DFT results

| Formula | Space group | System | Functional | Remark | Result | expt. |
|---|---|---|---|---|---|---|
| PdNiGe2 | No. 11 | uniaxial strain ∥ [010]: -1.5% | DFT (LDA) | - | D(E) averaged from about 0.2 eV below to about 0.2 eV above E_F 0.355 states/eV per atom | - |
| NaPt3B | P6/mmm | - | DFT-PBEsol | - | D(E) averaged from about 0.2 eV below to about 0.2 eV above E_F 0.301 states/eV per atom | - |
| LuAuGe | No. 186 | uniaxial strain ∥ [0001]: +1% | DFT-PBEsol | doubtful | D(E) averaged from about 0.2 eV below to about 0.2 eV above E_F 0.155 states/eV per atom | - |
| In3Sn2 | No. 12 | - | DFT (LDA) | - | D(E) averaged from about 0.2 eV below to about 0.2 eV above E_F 0.484 states/eV per atom | - |
| HfSTe | P3m1 | +2% uniaxial strain along [11-20] | DFT (LDA) | - | D(E) averaged from about 0.2 eV below to about 0.2 eV above E_F 0.208 states/eV per atom; average Fermi velocity 3.761 10⁵ m/s | - |
| Na3SbAs2Br2 | Fmm2 | - | DFT-PBEsol | doubtful | D(E) averaged from about 0.2 eV below to about 0.2 eV above E_F 0.376 states/eV per atom | - |
| B1 lanthanum monoselenide | - | - | DFT (r2SCAN) | - | D(E) averaged from about 0.2 eV below to about 0.2 eV above E_F 0.600 states/eV per atom; average Fermi velocity 6.901 10⁵ m/s; modulus of rigidity (Hill average) 34.28 GPa; Young's modulus (Voigt–Reuss–Hill average) 88.95 GPa; elastic tensor component C11 178.6 GPa; elastic tensor component C12 20.59 GPa | - |
| chromium orthovanadate (CrVO4) | No. 65 | - | DFT-PBEsol | - | D(E) averaged from about 0.2 eV below to about 0.2 eV above E_F 0.364 states/eV per atom; spin polarization near the Fermi level 96.47 %; largest local spin magnetic moment μ_spin 2.200 μ_B | CrVO4 (CrVO4 type, Cmcm): ordered moment = 2.1 μB (for Cr, neutron diffraction) |